First-principles data

Compound & Theory & Remark & Barrier height ΦBn [eV] & Barrier height ΦBp [eV] \\
\hline
antimony selenide (100) covered by ScPd3(100) & r²SCAN+rVV10 with HSE06 band edges & this method failed a lab check: a barrier's change between two metals on one substrate & 0.00 & 1.34 \\
Cr on BP(110) & r²SCAN with HSE06 band edges & this method failed a lab check: a barrier's change between two contacts on one III–V crystal; this method failed a lab check: a barrier's change between two nitrides or other such compounds on Si or Ge & 0.98 & 0.97 \\